Calculations on rhombohedral In3CdAsSe4 (space group R3m, no. 160) with r2SCAN+rVV10 yield a theoretical direct band gap of 1.29 eV.
Calculations on orthorhombic VSiO4 (space group Cmcm, no. 63) with r2SCAN yield an atomic volume of 10.6 Å^3/atom.
With r2SCAN, we obtain for a (01-11) slab of trigonal InSb2 (space group P-3m1, no. 164) an electron work function of 4.19 eV.
With r2SCAN, we obtain for rhombohedral Al4GaAg3 (space group R-3m, no. 166) a K0 of 94 GPa.
With r2SCAN, we obtain for tetragonal NiCo7Fe8 (space group P4/mmm, no. 123) an enthalpy of formation of -0.19 eV per atom.
Calculations on the (103) surface of Sr4Ga8Ge15 (space group I-42m) with r2SCAN+rVV10 (remark: perhaps lowered by a distortion) yield a surface energy of 1.05 J/m^2.
Calculations on La2CuSbSe4S (space group Pnma) with r2SCAN+rVV10 yield an elastic shear modulus of 24 GPa and a modulus of elasticity of 65 GPa.
Calculations on tetragonal PdMgLa2 (space group P4/mmm, no. 123) with r2SCAN yield an enthalpy of formation of -0.43 eV per atom.
Calculations on rhombohedral HgBi2Se2S2 (space group R-3m, no. 166) with r2SCAN+D4 yield a net magnetization of 0.00 μB/atom.
Calculations on rhombohedral molybdenum(VI) oxide (space group R-3, no. 148) (temperature: 900, bands: hse06, carriers: electrons, doping: 19) with phonons at Γ and the response to a field (r2SCAN) yield a zero-frequency dielectric constant ε(0) given to AMSET of 14.9 and an effective polar phonon frequency in energy units of 77 meV.
Calculations on monoclinic MgP3Te (space group P21, no. 4) with r2SCAN+rVV10 yield an enthalpy of formation of -0.37 eV per atom.
Calculations on HgAl2Se2 (space group R-3m) with HSE06 yield a theoretical Eg of 0.60 eV.